Si: silicon with 1 C and 1 P added, and 3 Si removed, in charge state +1, structure 2cea30 by PBEsol -> energy from the start 0.37 eV